Task: estimate the WC result for monoclinic Co2V2O7 (C2/c).
Answer: total magnetic moment per atom 0.55 μB/atom